| Compound | Space group | Method | Remark | Formation energy from the elements [eV per atom] | experimental value |
|---|---|---|---|---|---|
| titanium molybdenum nitride (Ti₂MoN₃) | P-3m1, no. 164 | DFT-PBEsol | - | -1.4 | - |
| platinum silver aluminum arsenide (Pt₂Ag₂AlAs) | P4mm, no. 99 | PET-OMAD-S (machine-learned potential) | - | -0.2 | - |
| hafnium zirconium vanadium selenide (Hf₂ZrVSe₈) | P-3m1, no. 164 | PBE+rVV10L | doubtful: it includes the strain energy of another functional's geometry | -1.1 | - |
| copper mercury nitride (Cu₂Hg₂N) | P4/mmm, no. 123 | DFT-PBE | - | 0.4 | - |
| bismuth selenide (BiSe) | Fm-3m, no. 225 | PBE+D3(BJ) | - | -0.2 | BiSe (P-3m1): formation enthalpy = -46.1 kJ/mol (298.15 K) |
| molybdenum rhenium selenide (MoReSe₄) | P-6m2, no. 187 | rev-vdW-DF2 | - | -0.4 | - |
| scandium tantalum hydride (ScTaH₂) | Pmmm, no. 47 | PET-OMat-S (machine-learned potential) | - | -0.3 | - |
| Al1 B1 P2 | P3m1, no. 156 | DFT-r2SCAN | - | -0.3 | - |
| Cu2CdSiO4 | P-3m1 | MACE-MPA-0 (machine-learned potential) | doubtful: it includes the strain energy of another functional's geometry | -1.0 | - |
| C2 Ge3 Si1 | P3m1, no. 156 | rev-vdW-DF2 | - | 0.3 | - |
| rutile GeO₂ | - | DFT-PBE | - | -1.6 | formation enthalpy = -2.0045 eV/atom (crII, 298.15 K) |
| RhPtCu₂ intermetallic | P4/mmm, no. 123 | DFT-PBEsol | - | 0.1 | - |